(CH3)2NNH2 adsorbed on Mo(110) precovered with 3.6 PF3 per nm², 1.12 nm² cell | rev-vdW-DF2 (remark: this method missed its lab check on clean surfaces) | ΔE_ads (negative for stable adsorption): -2.22 eV | shift in adsorption energy vs. the clean surface (positive if weaker): -0.44 eV
F2 at the mono-Cl-terminated Si(111) surface, one Cl per topmost Si, coverage 0.87 × 10¹⁴ cm⁻², molecular state | rev-vdW-DF2//r2SCAN+rVV10 (remark: not checked against measurements; at best metastable, as a reacted form is lower in r2SCAN+rVV10) | binding energy to the surface (negative if bound): -0.09 eV
IrCl(CO)3* on Si-terminated IrSi(011) (b < a < c) at a preadsorbed Ir coverage of 19.1 nm⁻², 1.57 nm² surface supercell | rev-vdW-DF2 (remark: this method missed its lab check on clean surfaces; an adsorbed state may be short-lived; it may split as it lands) | ΔE_ads (negative for stable adsorption): -3.57 eV
SiHCl3 adsorbed on Si-terminated tetragonal WSi2(112) precovered with 8.0 Cl per nm², 1.24 nm² cell | r2SCAN+rVV10//rev-vdW-DF2 (remark: the same calculation in rev-vdW-DF2 missed its lab check on clean surfaces; the surface itself rearranges; the layer rearranges into a lower form than its reference; may include a further rebuilding of the surface) | ΔE_ads (negative for stable adsorption): -0.42 eV | shift in adsorption energy vs. the clean surface (positive if weaker): -0.01 eV